gamagarite (Ba2FeV2O9H)
functional: r²SCAN+U
remark: has imaginary modes; without LO-TO splitting
highest phonon wavenumber at q = 0 (without LO–TO splitting): 3339 cm-1

molybdic anhydride (space group Pna21, orthorhombic), mobile holes (h⁺)
functional: r²SCAN + spin-orbit coupling
thermoelectric power at 300 K and a carrier density of 1e+18 cm⁻³: 788 uV/K
thermoelectric power at 300 K and a carrier density of 1e+19 cm⁻³: 589 uV/K
thermoelectric power at 300 K and a carrier density of 1e+20 cm⁻³: 393 uV/K
thermoelectric power at 300 K and a carrier density of 1e+21 cm⁻³: 204 uV/K